First-principles data

We ran ωB97M-V//r2SCAN+rVV10 on the reaction O-H* + ZrCl4 → O-ZrCl3* + HCl at a full inhibitor layer of butanethiol (bound by BuSH + OH* → C4H9S* + H2O; 3.3 per nm²), less one molecule per cell, on amorphous HfO2 with 6.7 OH/nm² (cell footprint 1.19 nm²) (remark: not checked against measurements; an unconfirmed saddle; one patch of a glass that a learned potential made) and found that its E_TS − E(separated reactants) is -0.75 eV, its E_TS − E_IS, with the adsorbed state as initial state (IS) is 1.07 eV and its change in transition-state energy due to the inhibitor (inhibited − uninhibited, most favorable site on each) is 0.91 eV.